| compound | space group | case | theory | remark | result |
|---|---|---|---|---|---|
| pseudomorphic hafnium on molybdenum (100) | - | 1 ML film | r2SCAN+rVV10 | the slab's magnetism may be an artefact | surface work function 3.95 eV; closest film–substrate contact to Mo, first film layer 2.79 Å; q_Bader per atom (first layer) 0.70 e; magnitude of the topmost atomic layer's Hirshfeld magnetic moment per atom (spin only) 0.17 μB; d-band center of the top layer relative to the Fermi level 1.49 eV |
| nickel monosilicide | Pnma, no. 62 | free-standing (010) slab, 1.17 nm thick,, 7 atomic layers thick, top surface covered by an ordered fluorine overlayer at 3.5 atoms nm⁻² | RPBE on rescaled r2SCAN geometries | this method missed its lab check on elements' work functions | WF (avg. of top and bottom faces) 4.90 eV |
| Ni2Si | Pnma | free-standing 0.57 nm diameter [010] nanowire, 9 atoms per repeat, as Ni6Si3 | r2SCAN meta-GGA | this method missed its lab check on elements' work functions | Φ 4.55 eV |
| atomic Hf adsorbed on Hf/N-terminated HfN(100) | - | cell cross-section 1.03 nm^2 | rev-vdW-DF2 | lies above a mixture of thinner and denser layers in rev-vdW-DF2; the program warned about an electronic state | eΦ at an adsorbate coverage of 6.8 per nm² 3.59 eV; mean net charge per adsorbate from Bader analysis, coverage 6.8 per nm² 0.25 e; eΦ at an adsorbate coverage of 7.8 per nm² 3.75 eV; mean net charge per adsorbate from Bader analysis, coverage 7.8 per nm² 0.24 e; eΦ at an adsorbate coverage of 8.8 per nm² 3.90 eV; mean net charge per adsorbate from Bader analysis, coverage 8.8 per nm² 0.24 e |